Calculated properties

compound, space group, case, method, remark, result
(0001) plane of low quartz (α-SiO2) with a silanol number of 9.7 OH/nm² (all geminal), -, "ordered monolayer of the silanetriol C6H7F9O3Si (O-H* + R-Si(OH)3 → O-Si(OH)2R* + H2O, R = 1H,1H,2H,2H-perfluorohexyl), grafting density 2.44 molecules/nm², 1 per simulation cell", BEEF-vdW on rev-vdW-DF2 geometries, not checked against measurements; the silanes aren't cross-linked, monolayer formation energy per molecule from the uncoated substrate and the vapor (negative values favorable) -0.72 eV
"tellurium-doped tetragonal-phase ZrO2 (P42/nmc), doping level 12.5% of cation sites", -, "σ = 0, single SQS configuration, Zr28Te4O64", r²SCAN+rVV10, "this method missed its lab check; the tetragonal cell is distorted, and is tetragonal only on average; the cell is held, and may deform if free", "mean static relative permittivity at constant strain 59.4; minimum principal static dielectric constant (clamped, constant strain) 21.3; intermediate principal static dielectric constant at constant strain 59.1; maximum principal value of the clamped static dielectric tensor (constant strain) 97.7"
Si-Si bond cleavage in Si(OH)2F-SiH3 (a cluster model of silicon) by HF in aqueous solution, -, "associative pathway, 3 additional explicit waters, etchant concentration 1 mol/L", PBE0-D3(BJ)/SMD//B3LYP-D4, this method missed its lab check; the change with temperature is unreliable, log10 of the Eyring rate constant per bond (s⁻¹) at 80 °C and 1 M etchant -0.8
Ru(0001) surface covered by a quarter monolayer of oxygen on hcp sites in a (2×2) pattern, -, "reaction aniline → NHPh* + H* (by N-H scission, with the H going to the surface's O), 1.01 nm² slab cell, gas phase at 10 Pa", transition-state theory on r²SCAN+rVV10, "this method missed its lab check on sticking probabilities; the product can fall back, so it assumes a further step that takes 1 s; the saddle may be that of another motion; with estimated vibrations", "log10 of the net rate per site in s⁻¹ at 150 °C, ignoring competing reactions -7.6; log10 of the net rate per site in s⁻¹ at 250 °C, ignoring competing reactions -6.2; log10 of the net rate per site in s⁻¹ at 350 °C, ignoring competing reactions -5.7; log10 of the net rate per site in s⁻¹ at 450 °C, ignoring competing reactions -6.7"
"HNEt2 adsorbed on Si0.5Ge0.5(100)-(2×1), with one H on each dimer atom", -, 0.82 intact molecules per nm², r²SCAN+rVV10, one random arrangement of the alloy, "q_ads (Bader, net) -0.01 e; shift in the local vacuum level above the surface upon adsorption -0.34 eV"
amorphous SiBCN with 8% H (modelled as Si28B24N54C8H10), -, "one NH3 molecule, at one cell's lowest site, centred 1.83 Å from the nearest atom of the undisturbed glass, closest contact N to Si 1.88 Å, at rest", r²SCAN+rVV10, "the glass is a bond-switching model; bonds of the glass change; for the intact gas, which may also react with the glass; counted from a lower form of the glass", 7th highest harmonic vibrational wavenumber of the guest in the rigid glass 910 cm^-1; 8th highest harmonic vibrational wavenumber of the guest in the rigid glass 800 cm^-1; 9th highest harmonic vibrational wavenumber of the guest in the rigid glass 470 cm^-1; 10th highest harmonic vibrational wavenumber of the guest in the rigid glass 380 cm^-1; 11th highest harmonic vibrational wavenumber of the guest in the rigid glass 240 cm^-1; 12th highest harmonic vibrational wavenumber of the guest in the rigid glass 170 cm^-1
bare Mo(110), -, "C atom (bonded to 3 H and C) of intact adsorbed EtI, coverage 0.89 per nm²", PBEsol ΔSCF on r²SCAN+rVV10 geometries, "its lab check passed, but had no case like this; at best metastable, as a reacted form is lower", C 1s core-electron binding energy (CEBE) from EF on a scale anchored to one measured line 284.62 eV
amorphous In-Ga-Zn-O (In:Ga:Zn = 1:2:1), -, "O atom (bonded to 3 Ga; 3.22 Å from the defect) at an O vacancy (charge +2; the missing O was bonded to 1 In, 2 Ga and 1 Zn; nearest metals Ga at 2.4 Å, Zn at 2.5 Å, In at 2.5 Å, Ga at 2.8 Å and Ga at 3.6 Å)", r²SCAN, such values missed their lab check; a learned potential made the glass, oxygen-17 quadrupolar coupling C_Q 3.39 MHz; asymmetry ηQ of the quadrupole coupling tensor 0.76
monoclinic HfO2, No. 14, "(H(i)–Si(Hf)) defect complex, charge -1, C1 symmetry, atom: the defect's H, with 1 Si as neighbours", r²SCAN, -, "on-site IFC along the stiffest principal axis (rest of the lattice fixed) 26.9 eV/Å²; intermediate principal value of the onsite force-constant tensor Φii (all other atoms clamped) 3.20 eV/Å²; on-site IFC (softest axis, other atoms fixed) 2.93 eV/Å²; H − D isotopic difference in harmonic zero-point vibrational energy (ZPVE) 81 meV"
YNi4B, No. 191, -, GGA-PBEsol, not checked against measurements, EPC constant λ 0.218; electron–phonon transport coupling parameter λtr for current along a 0.211; transport electron-phonon coupling constant λtr along c 0.216; Allen-Dynes logarithmic average phonon frequency 19.5 meV
cubic In2O3, -, "(Va(O)–Va(In)) defect complex, minimum-energy configuration at every charge state", r²SCAN, not checked against measurements, "ΔV_rel (q = -1, EF = EV) 3.4 Å^3; defect relaxation volume in charge state -1 at EF = E_CBM -2.0 Å^3; minimum dE_f/dε over defect orientations for biaxial tensile strain in the (001) plane, q = -1, EF at the VBM -58 meV/%; biaxial strain coefficient of the defect formation energy ((001) plane, tensile positive), highest value over all orientations, charge state -1, Fermi energy at the valence-band edge -23 meV/%; lowest slope of formation energy vs. tensile strain among defect orientations, uniaxial stress along [110], charge -1, Fermi level at the valence band maximum -46 meV/%; max. dE_f/dε over orientations (uniaxial stress ∥ [110], tensile ε > 0, q = -1, EF = E_VBM) 28 meV/%"
bare AlN(10-10), -, "C atom (bonded to 3 H and C) of intact adsorbed EtOH, coverage 1.08 per nm²", r²SCAN on r²SCAN+rVV10 geometries, "at best metastable, as a reacted form is lower", "ground-state Bader charge of C -0.02 e; Bader charge on C in the core-hole state, including the charge of the hole -1.12 e; ΔN_Bader of the adsorbate (core-hole state minus ground state, overestimates charge transfer) 0.13"
gas-phase dissociative electron attachment e⁻ + In(allyl)Me → InMe⁻ + allyl, -, -, B2GP-PLYP-D3(BJ)//ωB97X-D3(BJ), not checked against measurements, thermodynamic threshold energy at 0 K 0.41 eV
gaseous InBr3(SMe2), -, name: tribromo(dimethyl sulfide)indium, binary-encounter-Bethe (BEB) theory on Hartree-Fock orbitals with an ωB97M-V threshold, not checked against measurements, total electron ionization (EI) cross-section maximum 24.3 Å²; electron energy at the ionization cross section maximum 66 eV
gas-phase ion-pair formation e⁻ + InH2(OMe) → InH2⁺ + OCH3⁻ + e⁻, -, -, B2GP-PLYP-D3(BJ)//ωB97X-D3(BJ), not checked against measurements, thermodynamic threshold energy at 0 K 8.52 eV
the gas-phase reaction Pt(EtCp)Me3 → Pt(EtCp)Me2 + Me, -, -, CCSD(T)//PBE0-D3(BJ), not checked against measurements, BDE_298 225.8 kJ mol⁻¹
one Cr atom on free-standing monolayer 1H-MoS2 with two neighbouring empty S columns, -, -, r²SCAN+rVV10, not checked against measurements; assumes that the spin changes freely, "Eb for penetration through the sheet, from the landing site 1.97 eV"
single Cl-for-O substitution in amorphous-phase InGaZnO4, -, "parent site O, CN = 4: Ga 1.92 Å, Zn 1.94 Å, Zn 1.99 Å, Zn 2.06 Å, Fermi level: CBM, references: ½Cl2, ½O2", HISS, a learned potential made the glass; not checked against measurements; one site in one model, charged-state formation energy (q = +1) 1.99 eV; charged-state formation energy (q = -1) 3.81 eV
reaction Zn(C2H5)(dmap)* → Zn(dmap)* + C2H5* on Ni(111), -, dmap: 1-dimethylamino-2-propoxide, r²SCAN+rVV10//rev-vdW-DF2, the same calculation in rev-vdW-DF2 missed its lab check, activation barrier relative to the adsorbed reactant 0.19 eV; ETS relative to the gas-phase reactant -2.64 eV
the gas-phase ion-pair formation e⁻ + MnBr(CO)2 → MnBr(CO)⁻ + CO⁺ + e⁻, -, -, PBE0-D3(BJ)//ωB97X-D3(BJ), not checked against measurements, thermodynamic threshold energy at 0 K 13.44 eV
an isolated pair of neutral Sc and Re atoms, -, "lowest electronic state found, relative to the separate atoms", scalar-relativistic CCSD(T), "not checked against measurements; lacks spin-orbit coupling, which matters here", V(r = 1 Å) 131.5 eV; V(r = 1.1 Å) 79.87 eV; V(r = 1.2 Å) 48.21 eV; V(r = 1.3 Å) 28.36 eV; V(r = 1.4 Å) 16.00 eV; V(r = 1.5 Å) 8.573 eV
scandium-doped wurtzite GaN (8.33% of cation sites), -, "(0001) film, biaxial strain ε = +3%, one quasi-random cation arrangement in a Ga44Sc4N48 cell", r²SCAN+rVV10, -, Ga effective coordination number 4.0; average bond length lav of Ga 1.976 Å; Sc effective coordination number 4.0; average bond length lav of Sc 2.095 Å; N effective coordination number 4.0; average bond length lav of N 1.983 Å
Cu, Fm-3m, "randomly placed Al atoms on Cu sites, 2.9 per 100 lattice sites", GGA-PBEsol, -, typical dNN(Al–Al) 3.95 Å; typical nearest-neighbor distance from Al to Cu 2.52 Å; typical dNN(Cu–Cu) 2.51 Å
α-Al2O3, R-3c, "Zr on Al's site, charge +1, no free-carrier scattering, 1e20 defects/cm³, 300 K, relaxation-time approximation", r²SCAN + T-matrix and Boltzmann transport, this method missed its lab check on dopants that give free carriers; the defect's scattering is probably a little low, cut-off frequency below which phonon modes account for 50% of the lattice heat conduction 4.7 THz; phonon mean free path Λ corresponding to a normalized cumulative thermal conductivity of 50% 40 nm
iodine incorporated at one Al lattice site 4.0 Å beneath the Al3Ti(110) surface (Al-terminated), -, -, BEEF-vdW on rescaled rev-vdW-DF2 geometries, the same calculation in rev-vdW-DF2 missed its lab check on pure metals, "substitution energy of I for Al (I referenced to gas-phase HI minus ½ H2, Al to solid Al) 2.56 eV"
RhO(CH2CHCHCH2)(ads) → Rh(CH2CHCHCH2)(ads) + O(ads) on the Rh(111) surface, -, -, rev-vdW-DF2, the saddle has no imaginary mode on a rigid slab; DFT didn't follow the whole path, "Rh-O bond length in the transition state (breaking bond) 2.17 Å; Q_ads^TS (Bader, net) -0.59 e; ZPE correction to the forward barrier -0.01 eV"
bare W(110), -, "reaction [C4H10O3P]H* + Hf(NEtMe)4 → [C4H10O3P]Hf(NEtMe)3* + HNEtMe (Hf(NEtMe)4 = tetrakis(ethylmethylamido)hafnium) at a full inhibitor layer of butylphosphonic acid (bound by BuPO3H2 → PC4H10O3* + ½ H2; 5.4 per nm²), less one molecule per cell,, 1.48 nm² cell", r²SCAN+rVV10, an unconfirmed saddle; the reference layer relaxed to a lower form, net Bader charge of the reacting O atom at the TS -1.49 e; net Bader charge of the reacting H atom at the TS 0.61 e; net Bader charge of the reacting Hf atom at the TS 2.39 e; net Bader charge of the reacting N atom at the TS -1.26 e
interstitial oxygen in amorphous indium gallium oxide (In:Ga = 2:1), -, "charge state -1, O–Ga bond length 1.84 Å, O–In bond lengths 2.12 and 2.14 Å", r²SCAN, a learned potential made the glass, net atomic charge of that O from Bader analysis -1.17 e
H/Si(001)-(2×1) with ε∥ = +1.5%, -, "reaction Si2H6(g) + H* → SiH3* + SiH4(g) (exchange with a surface group; the molecule's Si atom gives one of its own H atoms to the leaving group, and takes the surface's) at a surface Si atom, 2.44 nm² slab cell", ωB97M-V//r²SCAN+rVV10 with a CCSD(T) cluster correction, not checked against measurements, "activation barrier relative to the adsorbed state 2.04 eV; ETS relative to separated reactants 1.55 eV; reverse reaction barrier measured from an intermediate 2.10 eV; overall barrier height, largest energy difference between any state and a later, higher one, counting desorption 2.04 eV"
GaN (P63mc) with S on 2.78% of the N sites (1.2×10²¹ cm⁻³), -, "periodic array of neutral dopants, at the undoped r2SCAN lattice, no spin-orbit coupling", r²SCAN, the same calculation in HSE06 missed its lab check, "theoretical band gap change of the undoped host at the same electron concentration in a jellium background -0.023 eV; absorption-edge blueshift for the pristine host with as many added electrons and a uniform compensating background 1.509 eV; m*_opt (undoped host + jellium, same electron concentration) 0.462 m_0; unscreened plasma energy ħω_p of the undoped host at the same electron density in jellium 1.91 eV"
the aqueous cleavage of the Si-H bond of Si(SiH3)3-H (a cluster model of silicon) by acid hydrolysis with H3O⁺, -, "3 further explicit waters, etchant at 1 mol/L, direct path with no adduct", LC-ωPBE-D3(BJ)/SMD//B3LYP-D4, "this method missed its lab check; probably too high, as the hydronium must stay beside the bond", "free energy of the pre-reaction complex with respect to the isolated reactants at 25 °C 33.2 kJ mol⁻¹; ΔG‡ vs. separated reactants (Si–O formation, Si–H cleavage, 3 H transfers, 25 °C) 136.7 kJ mol⁻¹; relative Gibbs energy of the post-reaction complex (25 °C, separated reactants as zero) 10.3 kJ mol⁻¹"
Ge, No. 227, "S substituting for Ge at an intrinsic stacking fault (ISF) on (111), charge state 0, relative to its bulk site", HSE06 on r²SCAN geometries (VASP), not checked against measurements; the reference site may not be converged; a lower structure may be missing, relative energy of the site with local hexagonal stacking at a distance of 0.4 Å from the middle of the fault -0.280 eV; relative energy of the site with local hexagonal stacking at a distance of 2.9 Å from the middle of the fault -0.338 eV